Calculated properties

crystal & case & theory & remark & max_(i<j) (Ej − Ei) along the reaction path, including desorption [eV] \\
\hline
α-cristobalite SiO2(101) with 4.9 single Si-OH groups per nm² & etch step (*O)3Si(OH) + H2O(g) + H2O(g) → (*O)2Si(OH)2 + *OH + H2O(g) (H2O breaking the Si-O back bond, with a second H2O as the proton's relay), in-plane supercell area: 1.63 nm2 & r²SCAN+rVV10 & this method missed its lab check on barriers; a better way to the gas may need less; a higher saddle may lie on the way & 1.85 \\